Calculated properties

NaZr$_{2}$AsTe$_{2}$ (space group R$\bar{3}$m, #166), neutral Te$_{i}$ center, 24-atom simulation cell, with respect to the elemental phases by r2SCAN+SOC (remark: doubtful: it includes the strain energy of another functional's geometry) → formation energy E$_{f}$ 2.58 eV